DFT results

La₄Sc [No. 139], (101)-oriented surface, 10.7 Å slab by LDA -> work function Φ 3.08 eV
Ba3Zn2Sn2 [C2/m], neutral Sn interstitial, 28-atom cell by r2SCAN -> maximum change in position of a host atom 2.976 Å
MgAu₂Sn [No. 123], In_Au, 1 in every 16 substituted by r2SCAN -> density of states within about 0.4 eV of the Fermi energy 0.306 states/eV per atom
NiCu [No. 141], (001)-oriented surface, 15.7 Å slab by PBEsol -> net magnetic moment μ 0.12 Bohr magnetons per atom
Ge₂As₂Te₅ [No. 164], Nb_As, 1 in every 8 substituted by r2SCAN -> net spin magnetization integrated over the cell 2 μB, maximum atom-resolved spin moment 1.621 μB
Ni₂GeO₄ [No. 227] by r2SCAN-L -> maximum atom-resolved spin moment 1.608 μB [experiment: ordered moment = 2.2 μB (cubic, for Ni, 4.2 K)]
ScRuNiZn [No. 216] by PBEsol -> density of states within about 0.2 eV of the Fermi energy 0.690 states/eV per atom, Fermi velocity averaged over the Fermi surface 3.817 10⁵ m/s, shear modulus (VRH average) 55.61 GPa, Hill-averaged Young's modulus 149.3 GPa, single-crystal elastic constant C11 204.4 GPa, single-crystal elastic constant C12 135.1 GPa
TiMo₂RuN₄ [No. 164], S_N (next to 3 Mo and 3 Ru), 1 in every 16 substituted by SG4 -> density of states within about 0.4 eV of the Fermi energy 0.615 states/eV per atom
Sr₂Ta₂O₇ [No. 63], K_Sr (12-fold site), 1 in every 8 substituted by r2SCAN -> substitutional energy 4.93 eV
Mg₃La₄Co₂ [No. 10], (110)-oriented surface, 6.6 Å slab by PBEsol+DMFT -> largest long-lived d-shell local moment in the paramagnetic state 0.134 μB, largest instantaneous d-shell moment m_inst 1.397 μB, QP mass enhancement 1.060
Sr₂PtPd₃Ga₄ [No. 115], neutral Va_Ga (site 3 of 3), simulation box of 30 atoms by r2SCAN -> mean radial shift ⟨Δr⟩ of the defect's first neighbours (negative if inward) -0.043 Å, maximum change in position of a host atom 0.537 Å
Nb₂MoRu [No. 123], neutral Ru_Mo, relative to the pure elements, supercell of 32 atoms by r2SCAN -> formation energy E_f -0.08 eV
W₂Nb₂V₃CrC₆ [No. 6] by r2SCAN -> atomic volume 10.6 Å^3/atom
ZrNi₅Si [No. 123], Fe_Ni (12-fold site), 1 in every 20 substituted by HSE06 -> substitutional energy 1.80 eV
KMg4Sb3 [P4/mmm], Cu substituting for Mg, 1 in 16 by HSE06 -> calculated width of the largest electronic gap close to EF 0.672 eV, maximum atom-resolved spin moment 0.234 μB
BaPtGe [No. 198], (001)-oriented surface, 6.7 Å slab by PBEsol -> E_vac − E_CBM 3.02 eV
LiVTiSe4 [Cm] by MS-PBEl -> density of states within about 0.2 eV of the Fermi energy 0.213 states/eV per atom, spin polarization near the Fermi level 68.36 %, maximum atom-resolved spin moment 1.765 μB
ScTeI [No. 156], 2D form, 4-layer by HSE06+D3(BJ) (remark: doubtful: the gap is so narrow that the bands may be crossed or inverted) -> calculated direct band gap 0.666 eV
CaPtPdGa₅ [No. 44], (100)-oriented surface, 9.8 Å slab by PBEsol -> density of states within about 0.2 eV of the Fermi energy 0.470 states/eV per atom
Ti4Mo3 [C2/m], (110) surface, 8.0 Å film by PET-OMat-S (machine-learned potential) -> surface energy σ 2.08 J/m2
Au₅Al₂ [No. 2], Zn_Al, 1 in every 8 substituted by vdW-DF -> density of states within about 0.4 eV of the Fermi energy 0.281 states/eV per atom
Fe₃PtN [No. 221], C_N, 12.5% C doping by PBEsol -> length of lattice vector a 3.799 Å, average bond length at the dopant site (6 nearest neighbors) 1.897 Å, atomic volume change ΔΩ/Ω0 0.105 %
Ca₄Ag₂ZnGa [No. 166] by r2SCAN -> density of states within about 0.4 eV of the Fermi energy 0.593 states/eV per atom
fluorite-type PtSn₂, Nb_Pt, 1 in every 8 substituted by HSE06 (remark: doubtful) -> substitutional energy 2.78 eV
Mg₂NiO₄ [No. 74], Cu_Ni, 1 in every 4 substituted by PBEsol -> substitutional energy 1.57 eV
IrCo2 [P-6m2], (11-20) surface, 6.5 Å film by HSE06 (remark: not the ground state) -> calculated electronic band gap 0.00 eV
Cs₂ThCl₆ [No. 225], (111)-oriented surface, 6.2 Å slab by HSEsol -> calculated electronic band gap 6.63 eV
Nb₂WMo₄ [No. 42] by HISS -> density of states within about 0.2 eV of the Fermi energy 0.395 states/eV per atom
La₃Ir₂PtSn₃ [No. 189], (10-10)-oriented surface, 6.5 Å slab by r2SCAN -> surface energy σ 1.10 J/m2
Sc₃IrGa₃ [No. 12], Sn_Ga (next to 1 Ga and 3 Ir), 1 in every 18 substituted by HSE06 -> substitutional energy 0.31 eV
wolframite-type GaTaO₄, Ni_Ga, 25% Ni doping by r2SCAN+rVV10 -> net spin magnetization integrated over the cell 3 μB, maximum atom-resolved spin moment 2.020 μB
Zn₇Al [No. 12] by optB88-vdW -> density of states within about 0.4 eV of the Fermi energy 0.324 states/eV per atom